compound & case & theory & remark & Hf 4f7/2 relative binding energy (substrate line set to zero) [eV] & Hf 4f7/2 BE shift from the substrate line (initial-state part only) [eV] & Hf 4f7/2 XPS shift due to final-state effects, measured from the substrate's own peak [eV] \\
\hline
monoclinic HfO2 with a fluorinated (001) face carrying bridging fluorine at an areal density of 7.6 nm⁻² & surface Hf atom (bonded to 4 O and 2 F, and to F of the adsorbate; 1.0 Å below the adsorbate-free surface's top heavy atom) beside intact adsorbed BF3, θ = 0.95 nm⁻² & r²SCAN ΔSCF on r²SCAN+rVV10 geometries & its lab check passed, but had no case like this; one of several forms of this termination; the surface is metastable, as it has a lower form; less sure for a transition metal in a compound & 0.30 & -0.06 & 0.36 \\